First-principles data

Task: estimate the HSE06 result for YHgTc2O8 [P-3m1].
Answer: calculated bandgap 0.00 eV

Task: estimate the HSE06 result for C8H16N2O4 [P2_1/c, no. 14].
Answer: calculated bandgap 6.36 eV

Task: estimate the HSE06 result for Ra2UO4 [Pbam].
Answer: calculated bandgap 1.44 eV

Task: estimate the HSE06 result for Rb2KH3 [Immm, no. 71].
Answer: calculated bandgap 4.05 eV